Calculated properties

At the HSE06 level, InGa4P4Sb in Imm2, No. 44 (biaxial ε∥ = +2%, (001) plane) shows a calculated band-gap energy of 0.92 eV.
According to LDA, Pb4Ge3Sn in Amm2, No. 38 (under 1 GPa pressure) has a density of states N(E) averaged over approximately EF ± 0.2 eV of 0.229 states/eV per atom.
At the r2SCAN level, Rb2HfClBr5 in I4mm (remark: doubtful: two programs disagree under PBEsol) shows a V/N of 33.5 A^3/atom.
At the HSE06 level, ZrSeTe in P3m1, No. 156 (+2.4% (0001) biaxial strain, out-of-plane dimension fixed) shows a density of states N(E) averaged over approximately EF ± 0.2 eV of 0.105 states/eV per atom.
At the r2SCAN level, Hf3Si3N8 in C2, No. 5 (biaxial ε∥ = +1%, (001) plane) shows a longest Si–neighbour distance in the first coordination sphere of 1.863 Å.
According to PET-OMat-S (machine-learned potential), wurtzite InP (-2.4% (10-10) biaxial strain, out-of-plane dimension fixed) has a ΔE vs. the undeformed cell of 13.84 meV per atom and a ⟨σ∥⟩ (tension positive) of -3.697 GPa.
According to LAK, PbSO3 in P21/m has an orientationally averaged effective hole mass (harmonic average) of 3.100 m_e.
According to optB88-vdW, Ta2AlC MAX phase in P63/mmc has a formation energy per atom of -0.60 eV per atom.
According to r2SCAN, Na2CO3 in P63/mmc, No. 194 (biaxial ε∥ = -1%, (0001) plane) has a calculated Eg^dir of 3.954 eV.
According to PBEsol+SOC, MoIrCo6 in P4/mmm, No. 123 has a density of states N(E) averaged over approximately EF ± 0.2 eV of 1.324 states/eV per atom, a largest atomic spin magnetic moment of 1.031 μB and a maximum absolute site-resolved orbital moment m_orb of 0.111 μB.
At the PBEsol level, PaRu2In in Fm-3m, No. 225 (biaxial ε∥ = -0.8%, (001) plane) shows a softest optical mode frequency at q = 0 (negative if unstable) of 99.25 cm^-1.
At the WC level, anti-K2NiF4-type Ca4Bi2O (uniaxial strain ∥ [100]: +1.5%, transverse dimensions constant) shows a calculated band-gap energy of 0.76 eV.
At the PBEsol level, NbCo2 in P63/mmc, No. 194 (under uniaxial strain of -0.5% in the [0001] direction) shows a length of lattice vector a of 4.719 Å, a c lattice constant of 7.613 Å, a density of 9.537 g/cm3, an average distance from each atom to its closest neighbor of 2.474 Å, a d_min(Co–first shell) of 2.333 Å and a longest Co–neighbour distance in the first coordination sphere of 2.385 Å.
At the WC level, YS2 in C2/m, No. 12 shows a formation energy per atom of -1.83 eV per atom.
At the r²SCAN+rVV10 level, LaPtSbO6 in P-31m, No. 162 (remark: doubtful: it includes the strain energy of another functional's geometry) shows a formation energy per atom of -2.00 eV per atom.
According to PBEsol, ScHfP2 in P4/mmm, No. 123 has a formation energy per atom of -1.46 eV per atom.
According to MACE-MPA-0+D3(BJ) (machine-learned potential), CdHg2Zn2Te5 in R3m, No. 160 has a stiffness matrix element C44 of 11.93 GPa, a ν (Hill average) of 0.353, a polycrystalline longitudinal sound velocity of 3.096 km s⁻¹, a polycrystalline shear wave velocity of 1.475 km s⁻¹ and a Debye temperature ΘD from the average sound velocity of 154.8 K.
At the HSE06+D3(BJ) level, C7H3F2N in P21/m, No. 11 (under 3 GPa pressure) shows a calculated band-gap energy of 4.11 eV.
According to DSH, C7H8N4Te in P21, No. 4 has a calculated band-gap energy of 3.37 eV.
At the LDA level, In2GaAlSb4 in Amm2, No. 38 shows a V/N of 30.7 A^3/atom.
According to r²SCAN+rVV10, SnGeO2 in Pc, No. 7 has a median energy of optical transitions of 5.006 eV.
At the BLYP level, TiVO4 in Pmc21, No. 26 shows a density of states N(E) averaged over approximately EF ± 0.4 eV of 0.215 states/eV per atom, an electron spin polarization in an energy window around EF of 76.83 % and a largest atomic spin magnetic moment of 0.976 μB.
At the SevenNet-0 (machine-learned potential) level, CaTiPb2O6 in F-43m, No. 216 (remark: without LO-TO splitting) shows a highest optical phonon frequency at Γ of 804 cm^-1.
According to PBEsol, CsScSSe in R3m has a formation energy per atom of -1.67 eV per atom.
According to rev-vdW-DF2, Au2InGa2 in P63/mmc, No. 194 has a V/N of 20.7 A^3/atom.
At the TM level, ZrTiGe2O8 in I-4 (+2.4% biaxial strain in the (001) plane, other dimensions held) shows an orientationally averaged effective hole mass (harmonic average) of 0.981 m_e.
According to PBEsol, Mn3N2 in I4/mmm, No. 139 (under uniaxial strain of -3% in the [001] direction) (remark: not the ground state) has a mean transverse normal strain of 1.191 %.
At the PBEsol+DMFT level, Ni2Pt7 in Fmmm, No. 69 shows a maximum PM-phase persistent d-shell moment of 0.429 μB, a largest instantaneous d-shell magnetic moment of 1.063 μB and a ratio of the quasiparticle effective mass to the band mass of 1.424.
At the HSE06 level, In3CuAl3Ge2 in P-62m, No. 189 shows a calculated band-gap energy of 0.00 eV.
At the LDA (VWN) level, ScAlO3 in P63/mmc shows an electron effective mass of 0.74 m_e.
At the HSE06+D3(BJ) level, TiSe2 in R-3m shows a density of states N(E) averaged over approximately EF ± 0.2 eV of 0.097 states/eV per atom.
At the PBEsol+DMFT level, NbSnS2Se2 in R3m (at 3 GPa) shows a calculated band-gap energy of 0.00 eV.